Ba2LaFe2O7 (I4/mmm) | r²SCAN+U | ΔE_f -2.60 eV/atom
Ta2MoB6 (No. 191) | r2SCAN | ΔE_f -0.55 eV/atom
CsNdF4 (No. 123) | r2SCAN | ΔE_f -3.92 eV/atom
La2Pt3AgGa4 (No. 115) | r2SCAN | ΔE_f -0.93 eV/atom
Ti2CTe (No. 160) | r2SCAN | ΔE_f -0.80 eV/atom
Bi11Co2O20 (P1) | r²SCAN+U | ΔE_f -1.29 eV/atom
La6GeAs2S3 (No. 12) | r²SCAN+rVV10 | ΔE_f -2.04 eV/atom
HfWO4 (No. 65) | r²SCAN+U | ΔE_f -2.88 eV/atom